When NaCuCd4In2S8 (Amm2) is calculated with WC, the theoretical band gap E$_g$ is 0.45 eV.

When Y$_2$CaO$_4$ (Cmcm) is calculated with DFT-r2SCAN, the heat of formation is -3.67 eV atom⁻¹.

We ran DFT-r2SCAN on a P dopant on a Se site (5-fold site) in AgYSrSe$_3$ (Cmcm) (on 1 of 18 sublattice sites) and found that its energy of substitution is 2.60 eV.

We ran DFT-PBEsol on MgCaLiSiN$_3$ (C2/m) and found that its heat of formation is -1.15 eV atom⁻¹.

We ran DFT-HSE06 on rutile VO$_2$ (P4$_2$/mnm) and found that its magnetization M is 0.33 Bohr magnetons per atom.

We ran DFT-HSE06 on a (100)-oriented CuNi$_2$Mn surface (I4/mmm) (slab thickness = 5.4 Å) and found that its theoretical band gap E$_g$ is 0.00 eV.

When KHBr$_2$ (P6$_3$/mmc) is calculated with DFT-r2SCAN, the theoretical band gap E$_g$ is 5.24 eV.

When Zr2Rh2In (P4/mbm) is calculated with optB88-vdW, the density of electronic states g(E) within roughly 0.2 eV on either side of the Fermi level is 0.653 states/eV per atom.

We ran DFT-HSE06 on Mo$_4$V (C2/m) (remark: doubtful: it includes the strain energy of another functional's geometry) and found that its heat of formation is -0.08 eV atom⁻¹.

We ran DFT-r2SCAN on In substituting for Hf in MgSc2HfO6 (R3) (1 in 4) and found that its theoretical largest E$_g$ near the Fermi energy is 5.044 eV and its theoretical energy gap between occupied and unoccupied states is 0.000 eV.

We ran DFT-HSE06 on Rb3K3Cd6As4P2 (C2/m) and found that its E$_{mix}$ (ref. RbKCd$_2$P$_2$ and RbKCd$_2$As$_2$, both P$\bar{3}$m1) is 0.052 meV atom⁻¹.

We ran vdW-DF on a (100) film of InSnBi (about 9 Å thick, with Tl for the outermost In) and found that its vacuum work function is 3.78 eV.